crystal, space group, theory, result
LaSbTe, I4/mmm, r2SCAN+rVV10, smallest antimony–antimony separation d_min 3.10 Å; NN La–Te separation 3.24 Å
Ca3Ga2Ge3 (calcium gallium germanide), Cmcm, r2SCAN meta-GGA, heat of formation -0.57 eV per atom
Ti-V-Fe compound Ti3VFe4, P4/mmm, r2SCAN meta-GGA, bulk modulus 109 GPa
Lu4(Te4O10)(SO4)4, P-1, HSE06 hybrid DFT, computed band gap 5.18 eV
PbSnIBr3, Cmcm, r2SCAN+rVV10 shifted to the HSE06 gap, "n (E ∥ a, λ = 589 nm) 2.50; b-axis refractive index at 589 nm 2.41; refractive index along the c axis at 589 nm 2.48"
Sr2MnTeO6, P21/c, r2SCAN+U, elastic stiffness C46 0.2 GPa
CsAu3S2 (cesium gold sulfide), P-3m1, HSE06 hybrid DFT, computed band gap 2.62 eV
Pb3S2Cl2, C2/m, r2SCAN shifted to the HSE06 gap+SOC, "computed absorption edge offset above Eg 0.18 eV; photon energy at which the direct absorption coefficient reaches 10 μm⁻¹ 2.78 eV; linear absorption coefficient (direct transitions, 589 nm) 0.86 per μm; theoretical maximum power conversion efficiency of a 0.5 μm thick solar cell from direct absorption 18.8 %"
Ca-Pd-Al compound Ca3Pd4Al2, C2/m, r2SCAN meta-GGA, ρλ figure of merit along the worst transport axis 31.9 ×10⁻¹⁶ Ω m²
BiPdTe, P213, r2SCAN+rVV10, elastic stiffness C11 137 GPa; elastic stiffness C12 59.6 GPa; elastic stiffness C44 27.4 GPa
Cs3Cd2Cl4F3, Imm2, r2SCAN+rVV10, me* (DOS) 0.49 m₀; effective density of states in the conduction band at room temperature 8.5e+18 cm^-3; energy separation to the next conduction band 0.85 eV; mh 1.8 m₀; hole density-of-states effective mass 3.5 m₀; effective density of states for holes at room temperature 1.6e+20 cm^-3
Zr2TaAlB8 (zirconium tantalum aluminum boride), P6/mmm, r2SCAN meta-GGA, average volume per atom 9.5 Å³/atom